Compound	Symmetry	Theory	Result
tetragonal BiPd9Ti2	P4/mmm	r2SCAN meta-GGA	V/N 15.6 Å³/atom
monoclinic AmCsO8W2	C2/c	r2SCAN meta-GGA	magnitude of m_s(Am) with SOC 5.26 Bohr magnetons; net spin moment μ_S from a spin-orbit calculation 5.84 μB per formula unit